With DFT (r2SCAN), we obtain for RaLi₂SiS₄ in I4̄2m a computed least direct gap of 3.25 eV and a computed band gap with spin-orbit coupling of 3.25 eV. Calculations on Cs₃VCl₆·4H₂O in Immm with hybrid DFT (HSE06) yield a computed least direct gap of 3.57 eV. With hybrid DFT (HSE06), we obtain for ZnCa₂SbAs in P2₁/m a computed least direct gap of 1.30 eV, a computed band gap with spin-orbit coupling of 0.84 eV and a computed least direct gap with spin-orbit coupling of 1.26 eV. With DFT (r2SCAN), we obtain for KTlF4 in P31 a computed least direct gap of 3.21 eV and a computed band gap with spin-orbit coupling of 3.14 eV. Calculations on BiLiNa₂Br₆ in R3 with hybrid DFT (HSE06) yield a computed least direct gap of 4.34 eV, a computed band gap with spin-orbit coupling of 3.28 eV and a computed least direct gap with spin-orbit coupling of 3.35 eV. With hybrid DFT (HSE06), we obtain for Mo₂LiNa₃O₆ in P1̄ a computed least direct gap of 1.95 eV. With hybrid DFT (HSE06), we obtain for Rh₂TaYSb₂ in Pmn2₁ a computed least direct gap of 1.39 eV, a computed band gap with spin-orbit coupling of 1.17 eV and a computed least direct gap with spin-orbit coupling of 1.38 eV. Calculations on BiLaK₂O₄ in P2/m with hybrid DFT (HSE06) yield a computed least direct gap of 3.32 eV, a computed band gap with spin-orbit coupling of 2.48 eV and a computed least direct gap with spin-orbit coupling of 2.92 eV.